DFT results

Crystal & System & Theory & Remark & Energy of the final state relative to the neutral site alone and a free H atom [eV] \\
\hline
oxygen vacancy near the a-SiO$_2$/a-InGaZnO$_4$ interface (model 2) & 5.4 Å into the amorphous SiO2 from interface 1, total charge 0, reaction: Si-Si + a free H atom → Si• + H-Si, or a bridge of H & LC-ωPBE & one path at one site in one model; not checked against measurements & -0.85 \\
V_O near the orthorhombic Hf$_{0.5}$Zr$_{0.5}$O$_2$(100)/amorphous SiO$_2$ interface & 1.8 Å into the amorphous SiO2 from interface 1, total charge 0, reaction: Si-Si + a free H atom → Si• + H-Si, or a bridge of H & HISS & one path at one site in one model; an end point may not be fully relaxed; may include a change elsewhere in the stack; the path dips below its end; not checked against measurements & -0.39 \\
a regular Si-O bond near the interface of amorphous La2O3 on amorphous SiO2 & 2.7 Å into the amorphous SiO2 from interface 1, total charge 0, reaction: Si-O + a free H atom → Si• + H-O & LC-ωPBE & one path at one site in one model; an end point may not be fully relaxed; may include a change elsewhere in the stack; the path dips below its end; not checked against measurements & 0.09 \\
oxygen vacancy near the interface of silicon (001) with Si$_4$O$_5$N$_2$ & 4.7 Å into the amorphous Si4O5N2 from interface 1, total charge 0, reaction: among the atoms of Si-Si + a free H atom, a step that forms Si-H & HISS & one path at one site in one model; not checked against measurements & -3.33 \\